{"compound": "monoclinic Nb2Sn3S10", "space_group": "C2/m, no. 12", "system": "2D slab, 1 ML", "method": "r2SCAN+D3(BJ)", "energy of formation [eV/atom]": -0.73}
{"compound": "tetragonal CdIn2SiAs4", "space_group": "I-42m, no. 121", "method": "vdW-DF3-opt2", "energy of formation [eV/atom]": -0.13}
{"compound": "monoclinic CoAu5In4", "space_group": "Cm, no. 8", "system": "(0 1 0)-oriented surface, film thickness 8.8 Å", "method": "DFT-r2SCAN", "remark": "doubtful", "surface energy [J/m2]": 0.70}
{"compound": "tetragonal Sc2IrPt", "space_group": "P4/mmm, no. 123", "system": "(1 1 0)-oriented surface, film thickness 4.5 Å", "method": "N12", "remark": "doubtful: it includes the strain energy of another functional's geometry", "surface energy [J/m2]": 1.55}
{"compound": "4H-silver", "system": "point defect Mo_Ag (site 1 of 2), 1/36 substitution", "method": "DFT-PBEsol", "remark": "doubtful: the k-mesh, or the interpolation on it, may be too coarse", "lattice constant a [Å]": 2.860, "lattice constant c [Å]": 9.400}
{"compound": "tetragonal Co2NiAg", "space_group": "I4/mmm, no. 139", "system": "point defect Al_Co, 1/18 substitution", "method": "DFT-r2SCAN", "density of states within about 0.4 eV of the Fermi level [states/eV per atom]": 0.848, "spin polarisation near the Fermi level [%]": -67.06, "net spin moment of the cell [μB]": 38.02, "largest spin moment on one atom [μB]": 2.064}
{"compound": "orthorhombic TiNb2Mo3", "space_group": "Cmm2, no. 35", "system": "(0 1 0)-oriented surface, film thickness 4.5 Å", "method": "DFT-r2SCAN", "density of states within about 0.2 eV of the Fermi level [states/eV per atom]": 1.176}
{"compound": "trigonal CoAu3Al6", "space_group": "P3m1, no. 156", "system": "point defect Cu_Au (next to 7 Al), 1/12 substitution", "method": "DFT-PBEsol", "density of states within about 0.4 eV of the Fermi level [states/eV per atom]": 0.239}
{"compound": "monoclinic Y4Ru4Ga", "space_group": "C2/m, no. 12", "method": "mBEEF", "remark": "doubtful: it includes the strain energy of another functional's geometry", "energy of formation [eV/atom]": -0.44}
{"compound": "monoclinic Ag2CdSiS2Se2", "space_group": "C2, no. 5", "system": "point defect Zn_Ag, 1/8 substitution", "method": "DFT-r2SCAN", "substitution energy [eV]": 0.31}
{"compound": "trigonal Cd5ZnS2Se4", "space_group": "P31m, no. 157", "method": "DFT-r2SCAN", "lattice constant a [Å]": 7.314, "lattice constant c [Å]": 6.901}
{"compound": "trigonal Ti9MnGe7", "space_group": "P-31m, no. 162", "system": "distant pair", "method": "DFT-HSE06", "density of states within about 0.4 eV of the Fermi level [states/eV per atom]": 0.435, "spin polarisation near the Fermi level [%]": -4.20, "net spin moment of the cell [μB]": 5.33, "largest spin moment on one atom [μB]": 3.861}
{"compound": "tetragonal Np2Rh2In", "space_group": "P4/mbm, no. 127", "system": "(1 0 0)-oriented surface, film thickness 7.5 Å", "method": "DFT (LDA)", "computed band gap [eV]": 0.00}
{"compound": "hexagonal Ta4SnC2As", "space_group": "P-6m2, no. 187", "method": "DFT-HSE06", "remark": "doubtful: it includes the strain energy of another functional's geometry", "energy of formation [eV/atom]": -0.59}
{"compound": "orthorhombic FePd5Cu6", "space_group": "Immm, no. 71", "system": "(0 0 1)-oriented surface, film thickness 5.7 Å", "method": "DFT-r2SCAN", "work function [eV]": 4.80}
{"compound": "monoclinic CoPd2", "space_group": "C2/m, no. 12", "system": "(1 0 0)-oriented surface, film thickness 4.8 Å", "method": "DFT-r2SCAN", "net moment [μB/atom]": 0.93}